Simulation summary

| Compound | Case | Theory | Remark | κ_lat(200 K) [W/(m·K)] | κ_lat(400 K) [W/(m·K)] | κ_lat(600 K) [W/(m·K)] |
|---|---|---|---|---|---|---|
| 4H-SiC | Mo_Si, 4H phase, k-type Si position, uncharged, 2 unpaired e⁻, defect conc. 1E20/cm3, directional avg. | r²SCAN + T-matrix and Boltzmann transport | this method missed its lab check; leaves out scattering by the defect's spin or reorientation | 264 | 129 | 89.3 |